Compound, Symmetry, System, Method, Lowest optical phonon at the zone centre (negative if imaginary) [cm⁻¹]
Ga3AlPAs3, "Amm2, No. 38", "+1.5% biaxial strain parallel to (001), zero out-of-plane strain", hybrid DFT (HSE06), 68.23
Sc4Ga3N7, "R-3m, No. 166", -, PET-OMat-S (machine-learned potential), -83.01